| formula | symmetry | case | functional | conduction band minimum below the vacuum level [eV] |
|---|---|---|---|---|
| Rb₂WCl₆ | C2/m, #12 | (201̄) surface plane, RbCl₃-terminated, with W beneath, from the bulk band edges | r²SCAN+U+rVV10 | 4.4 |
| Ag2InAlTe4 | I-4 | (110) surface, ending in AgAlTe2 over Te, from the bulk band edges | HSE | 4.1 |
| parakeldyshite (Na₂ZrSi₂O₇) | - | (001) surface plane, NaO-terminated, with SiO beneath, from the bulk band edges | HSE | -0.6 |
| FeSi-type RuSi | P213 | (111) surface, ending in Si over 3 Ru, from the bulk band edges | r²SCAN | 4.8 |
| AgMg₂GaTe₄ | I4̄2m, #121 | (001) surface plane, terminated by a half-occupied layer of Mg, with 2 Te beneath, from the bulk band edges | HSE | 4.5 |
| Cu₃GaAl₂Se₆ | C2, #5 | (111) surface plane, terminated by 3 Cu, with 3 Se, 3 Cu, 3 Se and Ga₂Al beneath, from the bulk band edges | r²SCAN | 4.0 |
| Bi₂O₂(SO₄) | C2/c, #15 | (110) surface plane, terminated by O (out of 5 O), with O (out of OS), S (out of OS), 4 O (out of 5 O) and Bi beneath, from the bulk band edges | HSE | 4.3 |
| C₇H₉Cl₄Hg₂NO | P1̄, #2 | (100) surface plane, H₂Cl-terminated, with CCl, H, C, C, N and Hg₂C₃H₃ beneath, from the bulk band edges | r²SCAN+rVV10 | 4.0 |